First-principles data

WO3 (space group P6322)
functional: DFT-LDA
theoretical smallest direct gap: 1.355 eV
expt.: WO3 (P21/c): smallest direct gap 3.5 eV (direct optical gap, photoelectrochemical)